Formula  System  Theory  Remark  p-orbital spin population in the atom's PAW sphere [electrons]
monoclinic hafnium oxide  Hf-site Fe (FeHf), charge +1, spin 5/2, about C1 symmetry, nucleus: O with 1 Fe at 2.05 Å and 3 Hf at 2.10 to 2.22 Å, 2.05 Å from the atom with the most spin  HSE06 hybrid DFT  -  0.098
alpha-quartz silica  N–Cu complex (N_O–Cu_i), charge +1, spin 1/2, about C1 symmetry, nucleus: O with 2 Si at 1.67 to 1.68 Å and 1 Cu at 1.93 Å, 1.93 Å from the atom with the most spin  HSE06 hybrid DFT  -  0.013
β-silicon nitride  Si-site Au (AuSi), charge +1, spin 1, about C1 symmetry, nucleus: N with 3 Si at 1.76 to 1.77 Å, 2.5 Å from the atom with the most spin  HSE06 hybrid DFT  -  0.165
sapphire (alumina)  vacancy–H complex (v_O–H_i), charge 0, spin 1/2, about C1 symmetry, nucleus: O with 4 Al at 1.82 to 2.00 Å, 4.52 Å from the atom with the most spin  HSE06 hybrid DFT  this charge is never the stable one  0.018